Simulation summary

compound; system; functional; remark; initial-state O 1s core-level binding energy shift relative to the O average in the defect-free film [eV]; ΔE_B(O 1s, initial state) with respect to the same site in the defect-free cell [eV]
low-density non-crystalline InGaZnO4 (mass density 5.53 g/cm³); "O atom (bonded to 1 In, 1 Ga and 1 Zn; 2.76 Å from the defect) at an O vacancy holding two H (charge 0; as two H on metals; the missing O was bonded to 1 Ga and 2 Zn; nearest metals Zn at 1.7 Å, Ga at 2.2 Å, Zn at 2.6 Å, Zn at 3.3 Å and Ga at 3.7 Å)"; r²SCAN; "not checked against measurements; a learned potential made the glass; includes a lasting rearrangement of the glass; with the core hole its sign may differ"; -0.10; 0.16